The (110) surface of beta-ZrSi [Cmcm] (10.5 Å film) was studied in DFT (PBEsol), where its N(E) within ~0.2 eV of E<sub>F</sub> equals 0.708 states/eV per atom.

The (11-20) facet of Ga<sub>3</sub>InP<sub>4</sub> [P3m1, No. 156] (5.9 Å film) was studied in DFT (PBE), where its theoretical E<sub>g</sub>^dir equals 1.170 eV.

Within DFT (PBE), antimony substituting for tantalum in a sheet of S<sub>2</sub>Ta (1 in 12) is found to have a N(E) within ~0.4 eV of E<sub>F</sub> of 0.405 states/eV per atom.

A nanosheet of CGe<sub>10</sub>P<sub>12</sub>Si was studied in DFT (PBE), where its VBM depth below vacuum equals 5.5 eV.